First-principles data

- Bi$_{2}$O$_{2}$S [Pnnm], gap: HSE06, wavelength: 248, period: 100, width: 30, height: 150: an index that was given by hand (remark: with an index that was given by hand) wire-grid extinction ratio at 248 nm 35.3 dB, wire-grid transmittance at 248 nm 44 %, film's refractive index n at 248 nm 2.40, film's extinction coefficient k at 248 nm 1.67